Calculated properties

YGe on InAs(001) by r2SCAN with HSE06 band edges (remark: this method failed its lab check) → Schottky barrier to the conduction band -0.62 eV, Schottky barrier to the valence band 0.87 eV
Mo2N on β-Ga2O3(100) by r2SCAN with HSE06 band edges (remark: this method failed its lab check) → Schottky barrier to the conduction band 0.02 eV, Schottky barrier to the valence band 4.16 eV